Simulation summary

Formula	Symmetry	System	Theory	Remark	γ_surf [J/m^2]
CoAuSn6	R-3	(10-10) surface, 9.1 Å film	HSEsol	doubtful: it includes the strain energy of another functional's geometry	0.56
Mg1 Rh1 Si2	Cmcm	(010)-oriented surface, 8.9 Å thin film	DFT-LDA	doubtful: it includes the strain energy of another functional's geometry	1.42
Mo1 W1	Fd-3m	(111)-oriented surface, 14.5 Å thin film	GGA-PBEsol	-	3.73
Ho1 K1 S2	R-3m	(11-20)-oriented surface, 8.0 Å thin film	GGA-PBEsol	not the ground state	0.69
Mg3 Ru1	I4/mmm	(100)-oriented surface, 8.2 Å thin film	PET-OMat-S (machine-learned potential)	-	0.91
NiVO4	C2/m	(001) surface, 18.0 Å film	GGA-PBEsol	doubtful	0.48
Cd1 S1	R3m	(11-20)-oriented surface, 4.1 Å thin film	PET-OMAD-S+D3(BJ) (machine-learned potential)	-	0.56
Nb3IrPt2	P4/mmm	(101) surface, 10.9 Å film	BLYP	doubtful: it includes the strain energy of another functional's geometry	1.99
C4 Sc2 Zr3	C2/m	(001)-oriented surface, 14.1 Å thin film	r²SCAN+SOC	doubtful: it includes the strain energy of another functional's geometry	1.50
Be1 Cd3 S4	I-42m	(100)-oriented surface, 11.2 Å thin film	PET-OMAD-S (machine-learned potential)	-	1.08
C1 Ti1 V1	I-4m2	(100)-oriented surface, 8.2 Å thin film	MACE-MPA-0 (machine-learned potential)	-	2.19
Cr2 Mo1 W3	P4/mmm	(110)-oriented surface, 4.3 Å thin film	HSE	doubtful: it includes the strain energy of another functional's geometry	3.50